First-principles data

Q: What does HSE06 give for the (110) surface of Ti5Ni3 (space group P4/mmm) (4.2 Å film)?
A: The vacuum work function is 3.93 eV.

Task: estimate the PBEsol result for Be2HgZnS4 (space group Cm).
Answer: average electron effective mass 0.21 m_e